Computed values

GGA-PBEsol predicts that the (010) surface of Ba2IrPdIn4 in Amm2 (9.0 Å film) has a vacuum work function of 3.36 eV.

HSE06 gives the (100) facet of Ti2Ni2Sn in P42/mnm (thickness t = 6.7 Å) a vacuum work function of 3.81 eV.

r²SCAN gives a (11-20) film of IrB (about 14 Å thick, with Ni for the outermost Ir) a vacuum work function of 5.18 eV.

HISS predicts that the (10-10) surface of CoIn8 in P-62m (6.7 Å film) has a vacuum work function of 4.38 eV.

HSE06 gives a (100)-oriented slab of WMoCr (≈9-Å-thick layer, indices in the ordered crystal's lattice basis) a vacuum work function of 3.92 eV.

HSE06 gives the (001) facet of Ta4WC5 in I4/mmm (thickness t = 11.0 Å) (remark: doubtful) a vacuum work function of 3.36 eV.

LDA gives the (110) facet of IrRh2Ni2Al5 in P4/mmm (thickness t = 8.3 Å) a vacuum work function of 4.87 eV.

r²SCAN gives a sheet of ZnIn2Se4 (remark: doubtful) a vacuum work function of 6.54 eV.

LDA predicts that the (100) facet of Rb2OsCl4Br2 in I4/mmm (thickness t = 10.7 Å) has a vacuum work function of 5.39 eV.

r2SCAN+D3(BJ) predicts that the (100) surface of NbPd2 in I4/mmm (8.4 Å film) has a vacuum work function of 4.37 eV.

HSE06 gives the (10-10) facet of Sc2GeN in P63/mmc (thickness t = 13.9 Å) (remark: doubtful: the cell's symmetry or starting geometry may have kept it from a lower structure) a vacuum work function of 3.57 eV.

r²SCAN gives the (100) surface of α-WB in I41/amd (7.8 Å film) a vacuum work function of 4.69 eV.

r2SCAN+SOC gives the (11-20) surface of RhPt3 in R-3m (4.1 Å film) a vacuum work function of 5.07 eV.

AM05 gives the (110) facet of TaPtCuZn in F-43m (thickness t = 4.3 Å) a vacuum work function of 4.47 eV.

HSE06 predicts that a (010)-oriented slab of VMo2 (roughly 11 Å in thickness, a {110} face of the cubic parent, outermost vanadium substituted with niobium) has a vacuum work function of 4.68 eV.

r²SCAN predicts that the (001) facet of V10Mn in C2/m (thickness t = 9.7 Å) has a vacuum work function of 3.92 eV.